- an O vacancy with added H near the interface of amorphous HfO2 on amorphous SiO2, 2.7 Å into the amorphous HfO2 from interface 1: TASK (remark: one site in one model; the passivant doesn't stay bonded at the defect; a nearby site is lower; a lower state of another sort isn't counted; the same calculation in HSE06 missed its lab check) ε(+3/+1) − E_VBM, a-HfO₂ 2.07 eV
- rearranged form of bare monoclinic HfO2(001), then modified (O replaced by S: 0.9 per nm²), recoil ejection of HfS from the surface, kick along the outward normal to the group HfS as a whole with ligands that it shared with its neighbours, which has 5 Hf-O and 2 S-Hf bonds to the surface and whose Hf lies 0.88 Å below the highest atom, 1.06 nm² cell at 0 K, one trajectory after a recoil of 21.61 eV: r²SCAN molecular dynamics potential energy change at 118.75 fs 15.00 eV, potential energy change at 155.43 fs 16.22 eV, potential energy change at 198.06 fs 16.85 eV, potential energy change at 242.65 fs 16.89 eV
- Ti_Ru substitution at the CSL Σ7 (321)[1̄11] symmetric tilt boundary in RuAl (CsCl structure), area per solute atom of 1.00 nm²: PBEsol (remark: not checked against measurements) Rice-Wang ΔW_sep per solute, no solute migration to a better surface site after cleavage (< 0 embrittling) 0.03 eV
- amorphous In₂O₃ (a-In₂O₃), O atom (bonded to 4 In; 3.82 Å from the defect) at interstitial H (charge +1; as a hydroxyl; nearest metals In at 2.7 Å, In at 2.7 Å, In at 2.7 Å, In at 3.2 Å and In at 3.8 Å): HSE06 on r²SCAN geometries (remark: such values missed their lab check; a learned potential made the glass; the structure isn't a minimum in HSE06) ¹⁷O C_Q 2.49 MHz
- the reaction Cu(CH3C(O)CHC(CH2)O)(acac)* → Cu(acac)* + CH3C(O)CHC(CH2)O* on Al/Cu-terminated θ-CuAl2(101), acac: acetylacetonate: RPBE//rev-vdW-DF2 (remark: the saddle has no imaginary mode on a rigid slab; further bonds break past the saddle) forward barrier Ea,fwd, referenced to the adsorbed reactant 0.02 eV
- HfO₂ + 12.5 at.% Ti (cation basis), orthorhombic Pbca, antipolar, in-plane lattice fixed to the polar phase's (111) plane at -2% biaxial strain, most stable orientation of this phase, one Hf₂₈Ti₄O₆₄ special quasirandom structure: r²SCAN+rVV10 V per cation 31.59 Å³, σin-plane, mean (+ tensile, − compressive) -8.0 GPa
- 8-formula-unit BaZrO₃ perovskite supercell with 1 Zn substituted for Zr and 2 La for Ba, most stable of the configurations tested, unstressed, P1 space group: r²SCAN+rVV10 (remark: not checked against measurements) mean zinc–ligand distance 2.124 angstrom, shortest bond distance involving zinc 2.098 angstrom, effective coordination number of Zn 6, maximum atomic displacement of Zn relative to its ideal position 0.05 angstrom, maximum atomic displacement of O relative to its ideal position 0.56 angstrom
- SiMe3Cl adsorbed on Ge(100)-(2×1), with one SH and one H on each dimer, and every SH on the same side of the row, non-dissociative adsorption, θ = 0.78 nm⁻²: rev-vdW-DF2//r²SCAN+rVV10 (remark: not checked against measurements) adsorption energy E_ads (negative = exothermic) -0.36 eV